formula  system  functional  remark  log10 of the site-normalized net reaction rate in s⁻¹ at 150 °C, with competing channels neglected  log10 of the site-normalized net reaction rate in s⁻¹ at 250 °C, with competing channels neglected  log10 of the site-normalized net reaction rate in s⁻¹ at 350 °C, with competing channels neglected
NH2/NH-terminated amorphous Si3N4 (4.3 NH2/nm², 4.3 NH/nm²)  reaction [C2H3O2]* + Hf(NO3)4 → NO3* + [C2H3O2]Hf(NO3)3 at a full inhibitor layer of acetic acid (bound by AcOH + NH2* → C2H3O2* + NH3; 4.3 per nm²), 10 Pa gas pressure, 1.16 nm² cell  transition-state theory on ωB97M-V//r2SCAN+rVV10  not checked against measurements; from a constrained structure, not a true saddle; its edge-sharing tetrahedra may be unusually reactive; one patch of a glass that a learned potential made; the slab has a lower form; with estimated vibrations  -19.3  -16.3  -14.2
a-Al2O3 with a surface OH coverage of 7.2 per nm²  reaction O-H* + Hf(NMe2)4 → O-Hf(NMe2)3* + HNMe2 (Hf(NMe2)4 = tetrakis(dimethylamido)hafnium) at a full inhibitor layer of ethanol (bound by EtOH + OH* → C2H5O* + H2O; 5.4 per nm²), less one molecule per cell,, 10 Pa gas pressure, 1.11 nm² cell  transition-state theory on HSE06-D3(BJ)//r2SCAN+rVV10  not checked against measurements; from a constrained structure, not a true saddle; one patch of a glass that a learned potential made; the slab has a lower form; with estimated vibrations  -14.2  -12.5  -11.4